Calculated properties

DFT (r2SCAN) gives CaLa₂In in P4/mmm a colour CIELAB (L*) of 80, a colour CIELAB (a*) of -4, a colour CIELAB (b*) of 4 and a colour CIELAB (C*) of 5.
r²SCAN+rVV10 predicts that C₁₃H₁₃F₃N₂O₂ in P-1 has a hole mass (at 16° from the normal to the bc plane) of 13 m_e and a hole mass (at 15° from b) of 29 m_e.
DFT (r2SCAN) predicts that Zr₃Ni₂AuAl₃ in P-62m has a states at the Fermi level per eV per atom of its element (Zr 4d) of 0.71, a states at the Fermi level per eV per atom of its element (Ni 3d) of 0.42, a states at the Fermi level per eV per atom of its element (Au 5d) of 0.061 and a states at the Fermi level per eV per atom of its element (Al 3p) of 0.20.
DFT (r2SCAN) predicts that Y₃Co₂Ge₇ in Cmmm has a nearest neighbours (Co–Ge) of 2.28 Å and a nearest neighbours (Y–Ge) of 2.95 Å.